Simulation summary

Crystal	Space group	System	Method	Remark	Electron affinity χ [eV]
In5PAs4	Imm2	(100) facet, 6.4 Å slab	MS0	-	4.4
BaThSb2	R-3m	(11-20) facet, 11.5 Å slab	r²SCAN+SOC	-	3.3
Cs2GeBr6	Fm-3m	(110) facet, 11.3 Å slab	PBEsol	-	5.4
Ca2AlBiO6	P21/c	(010) surface, 5.6 Å film	HSE06	-	3.6
ScPdP	Pnma	(010) surface, 7.6 Å film	HISS	-	3.6
InAl2NAs2	-	(11-20) film, ca. 8 Å thick, in the ordered crystal's own setting, outermost As sites occupied by Sb	TASK	-	3.5
CsBeF3	P212121	(100) facet, 9.6 Å slab	r2SCAN	-	0.3
HfZr2S6	P-31m	sheet, number of layers: 2	HLE17	-	6.6
LiZnCl3	Cmc21	sheet, number of layers: 3	r²SCAN+D3(BJ)	-	3.0
YScCSe	P63mc	(11-20) surface, 7.2 Å film	HSE06	doubtful: this k-mesh is coarse for a metal	2.5
BeZn3S4	I-42m	(100) facet, 10.5 Å slab	r2SCAN	-	4.9
Ga3NPSb	P3m1	(11-20) surface, 3.7 Å film	v2-sregTM	-	3.5
In3Al2NP4	Cm	(010) facet, 5.9 Å slab	HSE06	-	4.3
BaMg2S3	Immm	(010) facet, 5.2 Å slab	PBEsol	-	2.6
La2Pt2SbP	P3m1	(11-20) facet, 6.6 Å slab	HSE06	doubtful: this k-mesh is coarse for a metal	3.5
CsLiCdO2	P-1	(010) facet, 5.6 Å slab	r2SCAN	-	1.9